DFT results

When platinum selenide (Pt2Se3) in R-3m (biaxial ε_∥ = -3%, (0001) plane) is calculated with rev-vdW-DF2, the density of electronic states g(E) within roughly 0.2 eV on either side of the Fermi level is 0.285 states/eV per atom, the strain energy is 20.54 meV per atom and the mean biaxial stress (tension positive) is -5.313 GPa.
When Sc2FeAl4Sn2 intermetallic in I4/mmm is calculated with revTPSS, the density of electronic states g(E) within roughly 0.2 eV on either side of the Fermi level is 0.334 states/eV per atom.